Computed values

| Formula | System | Method | Remark | Result |
|---|---|---|---|---|
| amorphous ternary oxide containing indium and gallium in a mole ratio of 1 to 2 | O atom (bonded to 2 In and 1 Ga; 3.69 Å from the defect) at interstitial H (charge -1; as H on metal; nearest metals Ga at 1.5 Å, Ga at 2.2 Å, Ga at 2.8 Å, Ga at 3.1 Å and Ga at 3.7 Å) | DFT-r2SCAN | such values missed their lab check; a learned potential made the glass; usually not the lowest form at this charge; includes a lasting rearrangement of the glass | quadrupole coupling C_Q of ¹⁷O 4.40 MHz; field-gradient asymmetry η 0.56 |
| a-InGaZnO₄ (low density, 4.75 g/cc) | O atom (bonded to 1 In, 1 Ga and 2 Zn; 3.14 Å from the defect) at an O vacancy holding two H (charge 0; as two H on metals; the missing O was bonded to 2 In and 1 Ga; nearest metals Ga at 1.9 Å, In at 2.3 Å, In at 2.3 Å, In at 3.5 Å and Zn at 4.0 Å) | HSE06 on r2SCAN geometries | such values missed their lab check; a learned potential made the glass | quadrupole coupling C_Q of ¹⁷O -3.52 MHz |
| a-InGaZnO (In:Ga:Zn = 3:1:1) | O atom (of a hydroxyl; neighbours Zn at 2.14 Å (which has 4 O), In at 2.16 Å (6 O), In at 2.22 Å (6 O); H at 1.005 Å; 1.0 Å from the defect) at interstitial H (charge -1; as a hydroxyl; nearest metals Zn at 2.5 Å, Ga at 2.5 Å, Zn at 2.5 Å, In at 2.6 Å and In at 2.8 Å) | HSE06 on r2SCAN geometries | such values missed their lab check; a learned potential made the glass; it may ionize in a larger cell; metals trap two of the electrons, and in HSE06 such forms are almost never as stable as charge +1; includes a lasting rearrangement of the glass; the sign means little, as η is near 1 | quadrupole coupling C_Q of ¹⁷O 3.06 MHz; field-gradient asymmetry η 0.93 |
| a-InGaZnO (In:Ga:Zn = 3:1:2) | O atom (bonded to 3 In and 1 Zn; to 2 In and 1 Zn without the defect; 2.83 Å from the defect) at interstitial H (charge +1; as a hydroxyl; nearest metals Zn at 2.2 Å, Ga at 2.5 Å, Ga at 2.8 Å, Zn at 2.8 Å and In at 3.0 Å) | DFT-r2SCAN | such values missed their lab check; a learned potential made the glass | quadrupole coupling C_Q of ¹⁷O -3.14 MHz; field-gradient asymmetry η 0.89 |
| amorphous ternary oxide containing indium and gallium in a mole ratio of 1 to 1 | O atom (bonded to 1 In and 2 Ga; 2.60 Å from the defect) at interstitial H (charge -1; as a hydroxyl; nearest metals Ga at 2.4 Å, In at 2.6 Å, In at 2.7 Å, Ga at 2.8 Å and Ga at 2.9 Å) | DFT-r2SCAN | such values missed their lab check; a learned potential made the glass; the structure isn't a minimum in HSE06; metals trap two of the electrons, and in HSE06 such forms are almost never as stable as charge +1; includes a lasting rearrangement of the glass | quadrupole coupling C_Q of ¹⁷O 6.18 MHz; field-gradient asymmetry η 0.37 |
| a-InGaZnO (In:Ga:Zn = 2:1:1) | O atom (bonded to 3 In; 2.84 Å from the defect) at interstitial H (charge -1; as H on metal; nearest metals Ga at 1.5 Å, In at 2.3 Å, In at 2.9 Å, In at 3.1 Å and In at 3.3 Å) | HSE06 on r2SCAN geometries | such values missed their lab check; a learned potential made the glass; usually not the lowest form at this charge; includes a lasting rearrangement of the glass | quadrupole coupling C_Q of ¹⁷O 5.87 MHz |
| In₂O₃ (amorphous) | O atom (bonded to 4 In; 3.58 Å from the defect) at interstitial H (charge -1; as a hydroxyl; nearest metals In at 2.4 Å, In at 2.5 Å, In at 2.6 Å, In at 2.8 Å and In at 3.1 Å) | HSE06 on r2SCAN geometries | such values missed their lab check; a learned potential made the glass; the structure isn't a minimum in HSE06; metals trap two of the electrons, and in HSE06 such forms are almost never as stable as charge +1; includes a lasting rearrangement of the glass; the sign means little, as η is near 1 | quadrupole coupling C_Q of ¹⁷O -2.04 MHz |
| Ga₂O₃ (amorphous) | O atom (bonded to 3 Ga; 2.50 Å from the defect) at an O vacancy (charge +2; the missing O was bonded to 3 Ga; nearest metals Ga at 1.8 Å, Ga at 2.2 Å, Ga at 2.4 Å, Ga at 2.4 Å and Ga at 3.2 Å) | LAK on r2SCAN geometries | such values missed their lab check; a learned potential made the glass; includes a lasting rearrangement of the glass | quadrupole coupling C_Q of ¹⁷O 4.36 MHz |
| a-InGaZnO (In:Ga:Zn = 1:3:6) | O atom (bonded to 1 Ga and 3 Zn; 3.56 Å from the defect) at interstitial H (charge +1; as a hydroxyl; nearest metals Ga at 2.4 Å, Zn at 2.4 Å, Ga at 2.6 Å, In at 2.9 Å and Ga at 3.1 Å) | DFT-r2SCAN | such values missed their lab check; a learned potential made the glass | quadrupole coupling C_Q of ¹⁷O -2.15 MHz; field-gradient asymmetry η 0.79 |
| amorphous In-Ga-Zn oxide (In:Ga:Zn = 1:3:2) | O atom (bonded to 1 Ga and 3 Zn at 1.88 to 2.11 Å), defect-free, quenched sample 7 | DFT-r2SCAN | such values missed their lab check; a learned potential made the glass | quadrupole coupling C_Q of ¹⁷O -1.89 MHz; field-gradient asymmetry η 0.19 |
| amorphous In-Zn oxide (In:Zn = 2:1) | O atom (bonded to 4 In; 3.28 Å from the defect) at an O vacancy holding one H (charge +1; as H on metal; the missing O was bonded to 2 In and 2 Zn; nearest metals In at 2.1 Å, Zn at 2.2 Å, Zn at 2.6 Å, In at 2.6 Å and Zn at 3.3 Å) | HSE06 on r2SCAN geometries | such values missed their lab check; a learned potential made the glass | quadrupole coupling C_Q of ¹⁷O -2.38 MHz |
| amorphous Ga-Zn oxide (Ga:Zn = 5:1) | O atom (bonded to 3 Ga and 1 Zn; 3.06 Å from the defect) at an O vacancy holding one H (charge -1; as H on metal; the missing O was bonded to 2 Ga and 2 Zn; nearest metals Ga at 1.4 Å, Ga at 1.7 Å, Ga at 2.1 Å, Ga at 3.0 Å and Ga at 3.6 Å) | LAK on r2SCAN geometries | such values missed their lab check; a learned potential made the glass; metals trap two of the electrons, and in HSE06 such forms are almost never as stable as charge +1 | quadrupole coupling C_Q of ¹⁷O -1.88 MHz |
| a-InGaZnO (In:Ga:Zn = 10:1:1) | O atom (bonded to 3 In at 2.07 to 2.08 Å), defect-free quenched configuration #2 | DFT-r2SCAN | such values missed their lab check; a learned potential made the glass | quadrupole coupling C_Q of ¹⁷O 5.70 MHz; field-gradient asymmetry η 0.19 |
| amorphous ternary oxide containing indium and zinc in a mole ratio of 1 to 3 | O atom (bonded to 2 In and 2 Zn; 3.45 Å from the defect) at interstitial H (charge -1; as a hydroxyl; nearest metals Zn at 2.6 Å, In at 2.7 Å, In at 2.8 Å, Zn at 2.9 Å and Zn at 2.9 Å) | DFT-r2SCAN | such values missed their lab check; a learned potential made the glass; it may ionize in a larger cell; metals trap two of the electrons, and in HSE06 such forms are almost never as stable as charge +1 | quadrupole coupling C_Q of ¹⁷O 2.10 MHz; field-gradient asymmetry η 0.75 |
| amorphous ternary oxide containing gallium and zinc in a mole ratio of 1 to 2 | O atom (bonded to 4 Zn; 3.53 Å from the defect) at an O vacancy (charge 0; the missing O was bonded to 1 Ga and 2 Zn; nearest metals Ga at 1.5 Å, Zn at 1.6 Å, Zn at 2.0 Å, Ga at 3.1 Å and Zn at 3.6 Å) | LAK on r2SCAN geometries | such values missed their lab check; a learned potential made the glass | quadrupole coupling C_Q of ¹⁷O 4.31 MHz |
| a-InGaZnO (In:Ga:Zn = 1:1:2) | O atom (bonded to 2 In and 2 Zn at 1.93 to 2.17 Å), defect-free quenched configuration #6 | DFT-r2SCAN | such values missed their lab check; a learned potential made the glass | quadrupole coupling C_Q of ¹⁷O -1.08 MHz; field-gradient asymmetry η 0.37 |